Simulation summary

LDA predicts that perovskite-type BaZrO3 in which silicon replaces 1 of the zirconium atoms in 8 formula units (stress-free, space group P1, pseudocubic axes a ≤ b ≤ c, single domain at 0 K and fixed strain) (remark: not checked against measurements; functionals disagree on how polar it is) has a large-signal permittivity along c over ±1 MV/cm of 79.1, a dielectric polarization induced by a c-axis bias of 1 MV/cm of the stiffer polarity of 6.56 μC/cm², an energy storage density at 1 MV/cm in the stiffer direction along the c axis of 2.76 J/cm³, a P(1 MV/cm) − P(0) along c in the softer sense of 7.28 μC/cm² and an energy stored per unit volume at 1 MV/cm with the field along c in the more easily polarised sense of 2.72 J/cm³.

r2SCAN+rVV10//rev-vdW-DF2 gives adsorbed CH2CH2OH on Ir(111) (cyclopentadienyl precoverage 1.9 nm⁻²) (1.61 nm² cell) (remark: the same calculation in rev-vdW-DF2 missed its lab check on clean surfaces; the layer has a lower arrangement that the search missed) an E_f [CH4(g)/H2O(g)/H2(g) reference] of 1.34 eV.